DFT results

r²SCAN ΔSCF on r²SCAN+rVV10 geometries gives a surface Mo atom (bonded to 10 Mo, and to 2 O of the adsorbate; 0.1 Å above the adsorbate-free surface's top heavy atom) beside intact adsorbed hexafluoroacetylacetone (enol) on pristine molybdenum (110) substrate (θ = 0.89 nm⁻²) (remark: its lab check passed, but had no case like this) a core-level Mo 3d5/2 binding energy (from the Fermi level, calibrated to one measured line) of 228.01 eV, a core-level Mo 3d5/2 binding-energy shift (relative to the substrate's own line) of 0.11 eV, an initial-state part of the Mo 3d5/2 shift (relative to the substrate's own line) of 0.27 eV and a final-state (screening) part of the Mo 3d5/2 shift (relative to the substrate's own line) of -0.16 eV.